Crystal & System & Functional & Shortest bond from adsorbate O to surface Ru [Å] \\
\hline
HOAc on an otherwise adsorbate-free Ru(0001) facet & molecular adsorbate, areal density 0.99 nm⁻² & vdW-DF2 & 2.26 \\